DFT results

Formula  Space group  System  Method  Remark  Result
wurtzite AlN with Be on 12.5% of the cation sites and Si on 12.5% of the cation sites  -  stress-free, one quasi-random Al36Be6Si6N48 cell  DFT (LDA)  -  clamped static relative permittivity perpendicular to the c axis 8.67; static relative permittivity εr along c at constant strain 10.27
saddle point for the gas-phase MoF6 + CH3OH → Mo(CH3O)F5 + HF protonolysis reaction  -  on the singlet potential energy surface  ωB97X-D3(BJ)  -  modulus of the imaginary frequency ω‡ 424 cm^-1; Σq_Hirshfeld (atoms of reactant 1) -0.08 e
cubic Si  Fd-3m  under uniaxial strain perpendicular to (110), in-plane lattice parameters fixed  DFT-r2SCAN  -  small-strain longitudinal modulus 198 GPa
amorphous In-Ga-Zn-O (In:Ga:Zn = 1:1:4)  -  O atom (bonded to 1 In and 3 Zn at 2.01 to 2.12 Å), sample 2, generated by quenching, no defect introduced  HSE06 on r2SCAN geometries  such values missed their lab check; a learned potential made the glass  ¹⁷O QCC (C_Q) 2.99 MHz
SiCl2I2* on Si-terminated CoSi2(111)  -  -  rev-vdW-DF2  this method missed its lab check on binding energies  G_ads (harmonic), 10 Pa, 200 °C 0.77 eV; G_ads (harmonic), 10 Pa, 300 °C 1.03 eV; G_ads (harmonic), 10 Pa, 400 °C 1.30 eV
hexagonal GaN  P63mc  substitutional Si on the Ga site at the (10-10) IDB*, charge state +1  PBEsol on r2SCAN geometries  not checked against measurements  E_seg at the site nearest the fault plane, negative for binding -0.016 eV; E_seg at the most stable site near the fault, negative for binding -0.174 eV
SrAg  Pnma  r2SCAN structure, axes b < c < a  DFT-HSE06  -  areal ballistic conductance for transport normal to the (111) plane 0.361 ×10¹⁵ S/m²
amorphous In-Ga-Zn-O (In:Ga:Zn = 2:1:1)  -  O atom (neighbours Ga at 1.90 Å (which has 4 O), In at 2.11 Å (4 O), In at 2.17 Å (5 O); 2.47 Å from the defect) at an O vacancy (charge +1; the missing O was bonded to 3 In and 1 Zn; nearest metals In at 2.1 Å, Zn at 2.2 Å, In at 2.2 Å, In at 2.6 Å and Ga at 3.3 Å)  HSE06 on r2SCAN geometries  not checked against measurements; a learned potential made the glass; it may ionize in a larger cell; this form is never the stable one in HSE06  isotropic hyperfine interaction constant of the ¹⁷O nucleus -100 MHz; ¹⁷O hyperfine principal value (smallest in magnitude) -94.0 MHz; ¹⁷O hyperfine tensor eigenvalue of second-largest magnitude -95.0 MHz; largest-magnitude principal value of the ¹⁷O hyperfine tensor -111 MHz
amorphous indium-zinc oxide (1:1 In:Zn)  -  O atom (bonded to 1 In and 2 Zn; 3.49 Å from the defect) at interstitial H (charge -1; as a hydroxyl; nearest metals Zn at 2.5 Å, Zn at 2.6 Å, Zn at 2.7 Å, In at 2.8 Å and Zn at 3.0 Å)  HSE06 on r2SCAN geometries  such values missed their lab check; a learned potential made the glass; it may ionize in a larger cell; metals trap two of the electrons, and in HSE06 such forms are almost never as stable as charge +1; includes a lasting rearrangement of the glass  ¹⁷O QCC (C_Q) 5.79 MHz
amorphous Si2N2O (1.7 NH2/nm², 3.4 OH/nm², 3.4 NH/nm²)  -  MoO2Cl2 adsorbed on a full inhibitor layer of (dimethylamino)trimethylsilane (bound by SiMe3(NMe2) + H* → SiC3H9* + C2H7N; 2.5 per nm²), less one molecule per cell,, lateral cell area: 1.18 nm²  transition-state theory on rev-vdW-DF2//r2SCAN+rVV10  not checked against measurements; one patch of a glass that a learned potential made; the slab has a lower form; with estimated vibrations  activation energy of non-dissociative desorption at 400 °C (Arrhenius) 0.85 eV; lg(k_des/s⁻¹), molecular desorption, T = 250 °C 10.6; lg(k_des/s⁻¹), molecular desorption, T = 400 °C 12.5
the gas-phase dissociative ionization e⁻ + Se(OH)2 → Se(OH)⁺ + OH + 2 e⁻  -  -  ωB97M-V//ωB97X-D3(BJ)  not checked against measurements  thermodynamic energy threshold E_thr at 0 K 11.97 eV
gas-phase reaction cyclo[CH2CH2CH2CHCH] → cyclo[CH2CHCH2CHCH] + H  -  -  r2SCAN+rVV10//PBE0-D3(BJ)  not checked against measurements  ΔH_rxn at 298 K 377.1 kJ/mol
the reaction cyclo[C(CH(CH3)2)CH2CH2CH(CH3)CHCH]* → cyclo[C(CH(CH3)2)CH2CH2C(CH3)CHCH]* + H* on Ru(10-15)  -  -  rev-vdW-DF2  this method missed its lab check  reaction barrier measured from the adsorbed reactant 0.26 eV
melt-quenched amorphous InGaZnO4 (quench rate 270 K/ps)  -  Zn atom (neighbours O at 1.97, 2.01 and 2.01 Å; H at 1.80 Å; nearest metal Ga at 2.78 Å; 1.8 Å from the defect) at an O vacancy holding one H (charge +1; as H on metal; the missing O was bonded to 1 In, 1 Ga and 1 Zn; nearest metals Ga at 1.8 Å, Zn at 1.9 Å, In at 2.2 Å, Zn at 3.2 Å and Ga at 3.2 Å)  HSE06 on r2SCAN geometries  such values missed their lab check; a learned potential made the glass  C_Q(⁶⁷Zn) -20.8 MHz; asymmetry parameter η of the electric field gradient tensor 0.70
zinc-blende BN  -  substitutional Zr on the B site (Zr_{B})  DFT-r2SCAN  -  Zr–N nearest-neighbour bond length for charge +1 1.89 Å; off-centre displacement of the Zr atom at charge +1 0.04 Å; Zr–N nearest-neighbour bond length for charge 0 1.89 Å; off-centre displacement of the Zr atom at charge 0 0.17 Å
pair of neutral Ti and Ta atoms in vacuum  -  b = 0 trajectory on the lowest electronic state found, as a function of relative translational energy  scalar-relativistic Hartree-Fock  not checked against measurements  distance of closest approach r0 at E = 300 eV 0.841 Å; distance of closest approach r0 at E = 1000 eV 0.619 Å; distance of closest approach r0 at E = 3000 eV 0.4428 Å